DFT results

1. tetragonal CrNiPt2 (space group #119): SevenNet-l3i5 (machine-learned potential) shear modulus (Hill average) 51.54 GPa, Young's modulus (Hill average) 141.2 GPa, Poisson's ratio (Hill average) 0.370
2. tetragonal BrOY (space group #129): r2SCAN+rVV10 hole mass (harmonic mean over directions) 0.967 m_e
3. trigonal AlCo7FeTa3 (space group #156): HSEsol net magnetic moment 1.38 μB/atom
4. hexagonal AgGaSc (space group #189): r2SCAN meta-GGA density of states within about 0.2 eV of the Fermi level 0.372 states/eV per atom
5. triclinic AlBrI2 (space group #2), at 2 GPa: HSE06+D3 calculated smallest direct gap 3.886 eV
6. trigonal K2O7PbSn2Sr (space group #143): DFT-LDA volume 19.2 Å³/atom
7. monoclinic ordered LiCNSe0.5S0.5 (space group #6): HSE06 hybrid DFT (remark: doubtful: it includes the strain energy of another functional's geometry) formation energy -0.34 eV/atom
8. monoclinic BrI2NbO (space group #12), at 2 GPa: vdW-DF-cx calculated band gap 0.72 eV
9. AgHS (space group Pmc21): TASK hole mass (harmonic mean over directions) 0.666 m_e
10. orthorhombic CuHfPd2 (space group #59): r2SCAN meta-GGA density of states within about 0.2 eV of the Fermi level 0.385 states/eV per atom, energy relative to the I4/mmm structure 12.67 meV/atom
11. rhombohedral AsGaNi2O6 (space group #146): r2SCAN meta-GGA formation energy -1.44 eV/atom
12. TlF (space group Cmcm): HSE06 hybrid DFT (remark: doubtful: it includes the strain energy of another functional's geometry) formation energy -1.73 eV/atom; vs measured: TlF (Pbcm): formation enthalpy -325 kJ/mol, or -1.68 eV/atom (298 K)